Calculated properties

BeHgZnSe3 (Imm2) by r2SCAN → average electron effective mass 0.12 m_0
orthorhombic CuAsS2 (#62) by r2SCAN+D3(BJ) → average electron effective mass 0.42 m_0
rhombohedral RbNa2BiBr6 (#146) by TASK (remark: doubtful) → average electron effective mass 7.80 m_0
monoclinic Cs2Na2MgZnO4 (#5) by r2SCAN-L → average electron effective mass 0.35 m_0